First-principles data

## Pb5GeSi2 (Cm)
PET-OMat-S (machine-learned potential) results
formation energy: 0.4 eV/atom